Computed values

Compound & System & Method & Remark & ¹⁷O C_Q [MHz] \\
\hline
amorphous InGaZnO$_{4}$ with a low mass density of 4.75 g cm⁻³ & O atom (bonded to 2 In and 1 Ga at 1.86 to 2.16 Å), defect-free quenched configuration #8 & r²SCAN with semicore states & such values missed their lab check; a learned potential made the glass & 4.78 \\